Computed values

3C-SiC, As_i center, defect charge +5, carrier-phonon scattering not included by r2SCAN + T-matrix and Boltzmann transport (remark: this method missed its lab check on dopants that give free carriers; the defect's scattering is probably a little low; may not be converged in the phonon mesh) -> defect concentration giving ΔκL/κL,0 = −10% at 300 K 2.7e+18 cm^-3, defect concentration giving ΔκL/κL,0 = −50% at 300 K 4.5e+19 cm^-3